DFT results

[GAM] HfV₃In₂C₂ (P3m1) (remark: doubtful: it includes the strain energy of another functional's geometry): formation energy = -0.13 eV per atom
[DFT (PBEsol)] W₄Pd₅Pt₃ (C2): formation energy = -0.23 eV per atom
[MACE-MPA-0 (machine-learned potential)] Ta₁₁W (Cmmm): formation energy = -0.01 eV per atom
[vdW-DF-cx] CoSnF6 (I4/m), spins ferromagnetic (remark: doubtful: it includes the strain energy of another functional's geometry): formation energy = -2.20 eV per atom
[MACE-MPA-0 (machine-learned potential)] MnCo₂InN (P4/mmm): formation energy = -0.15 eV per atom
[MACE-MPA-0 (machine-learned potential)] Ca₄La₄Sb₃As (Amm2): formation energy = -0.88 eV per atom
[DFT (PBEsol)] ordered Hf₀.₅Zr₀.₅Si (P4/mmm): formation energy = -0.67 eV per atom
[DFT (PBEsol)] WCo₇ (Fm3̄m): formation energy = 0.04 eV per atom
[MS0] ordered ReSi₀.₅Ge₀.₅ (P2₁) (remark: doubtful: it includes the strain energy of another functional's geometry): formation energy = 0.01 eV per atom
[MACE-MPA-0 (machine-learned potential)] GeSi3 (P-4m2): formation energy = 0.01 eV per atom
[DFT-LDA] La3S4 (I-43d) (remark: doubtful: it includes the strain energy of another functional's geometry): formation energy = -2.36 eV per atom [measured: formation enthalpy -401 kcal/mol, or -2.48 eV/atom (298 K)]
[rSCAN] Nb2AuAl (I4/mmm): formation energy = -0.36 eV per atom
[rev-vdW-DF2] BaLa₂Nb₂O₉ (I4/mmm): formation energy = -3.32 eV per atom
[HSE06 hybrid DFT] η-AuSn₄ (Ccce): formation energy = 0.00 eV per atom [measured: AuSn4 (phase not stated): formation enthalpy -9.25 kcal/mol (298.15 K)]
[r2SCAN meta-GGA] CaTiH₄ (R3̄m): formation energy = -0.50 eV per atom
[vdW-DF] In₃PAs₂ (P3̄m1): formation energy = 0.00 eV per atom
[DFT (PBEsol)] ZrV2Te4 (C2/m) (remark: not the ground state): formation energy = -0.47 eV per atom
[SevenNet-l3i5 (machine-learned potential)] SrSnN₂O₈ (C2/m): formation energy = -0.85 eV per atom
[PET-MAD-S 1.6 (machine-learned potential)] PbZnSe₂ (C2/m): formation energy = -0.54 eV per atom
[r2SCAN meta-GGA] Ti₄MoGeSi₂ (Imm2): formation energy = -0.45 eV per atom
[DFT (PBEsol)] La2PdCdSb2O2 (P-4m2): formation energy = -1.81 eV per atom
[DFT (PBEsol)] Cd₃SSe₂ (P3m1): formation energy = -0.57 eV per atom
[MS2] CoAl (R3̄m) (remark: doubtful: it includes the strain energy of another functional's geometry): formation energy = -0.23 eV per atom [measured: CoAl (ξ): formation enthalpy -110 kJ/mol]
[r2SCAN+rVV10] PbCd₄S₃Se₂ (Imm2): formation energy = -0.69 eV per atom